Simulation summary

When a surface Ti atom (bonded to 5 O, and to O of the adsorbate; 1.0 Å below the adsorbate-free surface's top heavy atom) beside the adsorbed product of the step MeOH → OMe* + H* (MeOH dissociates at a bond to H) on bare rutile TiO2(110) (coverage 0.87 per nm²) is calculated with HSE06 ΔSCF on r²SCAN+rVV10 geometries (remark: its calibration, in a metal, may not carry over; the product may have lower forms; less sure, as electrons probably drifted into a level that the hole pulls down; less sure for a transition metal in a compound), the core-level Ti 2p3/2 binding energy (from the vacuum level of the adsorbate-free surface, calibrated to one measured line) is 464.10 eV.

When a short-circuited Mo(110)/Hf0.5Zr0.5O2(001)/Mo(110) capacitor with a polar Pca2_1 film (thickness 8 cation planes, ordered alloy, bcc Mo electrodes strained onto the film, abrupt single-domain, P with respect to cubic fluorite, top interface with its first electrode layer replaced by Nb, P directed away from the top) is calculated with TASK on r²SCAN+rVV10 geometries (remark: the same calculation in HSE06 missed its lab check), the electron barrier (interface that the polarization points away from) is 1.33 eV, the electron barrier (interface that the polarization points toward) is 1.94 eV, the hole barrier (interface that the polarization points away from) is 4.02 eV and the hole barrier (interface that the polarization points toward) is 3.41 eV.

We ran HSE06 on r²SCAN geometries on cubic BN (F-43m) with Se on 6.25% of the N sites (5.3×10²¹ cm⁻³) (periodic array of neutral dopants, at the undoped r2SCAN lattice, no spin-orbit coupling) (remark: not checked against measurements) and found that its band velocity relative to the undoped band's (corrected for the array's band folding, at the Fermi surface) is 1.04, its spectral weight kept by the unfolded band (at the Fermi surface) is 84 %, its share of the band on Se (at the Fermi surface) is 11 % and its share of the band on the replaced atom before doping (at the Fermi surface) is 2.2 %.

When a neutral Mg atom on Al's site in clean (110) surface of AlSb (surface cell area 1.61 nm²) is calculated with r²SCAN+rVV10, the Bader charge of the Mg atom (in the top atomic layer) is 1.49 e, the Bader charge of the Mg atom (in the second atomic layer) is 1.54 e, the Bader charge of the Mg atom (in the third atomic layer) is 1.54 e, the Bader charge of the Mg atom (in the fourth atomic layer) is 1.54 e and the Bader charge of the Mg atom (in the sixth atomic layer) is 1.54 e.

When the reaction O-H* + O-PO(OMe)2* → (O)2PO(OMe)* + MeOH (later ligand exchange; following O-H* + PO(OMe)3 → O-PO(OMe)2* + MeOH; the grafted P is bonded to one O of the surface) on a-SiO2 (4.1 OH/nm²) (1.45 nm² surface cell) is calculated with transition-state theory on HSE06-D3(BJ)//r²SCAN+rVV10 with a ωB97M-V cluster correction (remark: r2SCAN+rVV10 missed its lab check on barriers; one patch of a glass that a learned potential made), the log10 of the rate constant of crossing the barrier in s⁻¹ (100 °C) is -20.4, the log10 of the rate constant of crossing the barrier in s⁻¹ (200 °C) is -13.7, the log10 of the rate constant of crossing the barrier in s⁻¹ (300 °C) is -9.4 and the log10 of the rate constant of crossing the barrier in s⁻¹ (400 °C) is -6.3.

When the reaction Si-O + H2 → Si-H + H-O of one molecule with one Si-O bond in amorphous Zn2SiO4 (at one 1.6 Å bond picked as typical, with the attacked Si bonded to 4 O, and the leaving O to 1 Si and 2 Zn at angles of 96° and 149° to the bond) is calculated with r²SCAN+rVV10 (remark: this method missed its lab check on reaction energies; a learned potential made the glass; other bonds change too; the search is unsure in glasses with a metal; reducing the cations instead may be far more favourable; the attacked bond doesn't fully break), the free energy of reaction (each gas at 1 bar, 25 °C) is 1.63 eV, the free energy of reaction (each gas at 1 bar, 400 °C) is 2.12 eV and the free energy of reaction (each gas at 1 bar, 900 °C) is 2.78 eV.

We ran DFT (r2SCAN) on titanium occupying nickel sites at a Σ7 (321)/[-111] symmetrical tilt boundary in NiAl with the CsCl structure (3.26 at/nm² of solute) and found that its shortest Ti-Al distance is 2.51 Å, its shortest Ti-Ni distance is 2.52 Å, its Bader charge of the Ti solute is 0.86 e and its expansion normal to the boundary, relative to the clean one is 0.18 Å.

When tin diffusion by exchange with a vacancy in W2C (P-31m, #162) (substitutional on the W site, paired with V_W) is calculated with PBEsol on r²SCAN geometries (remark: the same calculation in r2SCAN missed its lab check), the activation energy of diffusion at a fixed vacancy concentration is 2.43 eV.